compound; symmetry; case; theory; remark; K0 [GPa]; experiment
TaCrPt6; P-6m2; -; DFT-PBEsol; -; 275; -
Mn2Fe2Co3; R3m; -; MEAM (force field); -; 182; -
VNi5; C2/m; -; MACE-MPA-0 (machine-learned potential); -; 213; -
Pd5Cu; P-6m2; -; SevenNet-0 (machine-learned potential); -; 159; -
ZnAl4As4Te; R3m; cell parameters taken from ZnAl4As4Se; hybrid DFT (HSE06); -; 83; -
SrPdIn; P-62m; -; DFT (r2SCAN); -; 58; -
Hg2Tl4SeO; P2/m; -; DFT-PBEsol; -; 21; -
La2NiIn4Ge2; I4/mmm; -; MACE-MPA-0 (machine-learned potential); -; 65; -
Al3NiRu; P3m1; -; DFT-PBEsol; -; 147; -
TiNb15; Pm-3m; -; PET-OMAD-S (machine-learned potential); -; 143; -
perovskite magnesium metagermanate; -; -; MACE-MPA-0+D3(BJ) (machine-learned potential); -; 197; bulk modulus 229 GPa (perovskite)
PdPtTe4; Pca21; -; MACE-MPA-0 (machine-learned potential); -; 66; -
Gd2Cu2In; P4/mbm; -; DFT (r2SCAN); -; 75; -
Mn5Co; Amm2; -; PET-OMat-S (machine-learned potential); -; 211; -
lithium iodide; P63/mmc; -; HSE06+D3(BJ); -; 27; LiI (NaCl structure, Fm-3m): bulk modulus 16.84 GPa (Murnaghan fit to 45 kbar, piston displacement compression)
Fe2PtCoNi4; P4/mmm; -; DFT (LDA); -; 251; -
Fe2Pt3Ni2; R3m; -; MACE-MPA-0 (machine-learned potential); -; 211; -
HfMnIrGe; F-43m; -; DFT (r2SCAN); -; 221; -
CaLuSi2; Amm2; -; hybrid DFT (HSE06); -; 75; -
MgCdRh8Zn4Sn2; I4/mmm; -; DFT (r2SCAN); -; 177; -
InCoS2; R-3m; -; DFT-PBEsol; -; 72; -
potassium germanium fluoride; Fm-3m; -; SevenNet-l3i5 (machine-learned potential); -; 18; -
MnIr2Al4; R-3m; -; hybrid DFT (HSE06); -; 163; -
FePd2Al3; P4/mmm; -; DFT (r2SCAN); -; 180; -
LaPdZn2Si; Imm2; -; PET-OMAD-S (machine-learned potential); doubtful: it relaxed to a cell whose proportions differ from the given one's by over 8%; 94; -
Bi2Sb4O8BrCl; I4/mmm; cell parameters taken from In2Sb4O8BrCl; DFT-PBEsol; -; 115; -
HfWN; P4/nmm; -; PET-OMat-S (machine-learned potential); -; 259; -
BeZnO2; I-42d; -; MACE-MPA-0 (machine-learned potential); -; 155; -
Ni3Fe2Co3; Pm; -; MEAM (force field); -; 221; -
SrVMnP2; I-4m2; -; rVV10; doubtful; 64; -
V5CuCo4; P4/mmm; -; DFT (r2SCAN); -; 226; -
Y2Au6Al; C2/m; -; MACE-MPA-0 (machine-learned potential); -; 96; -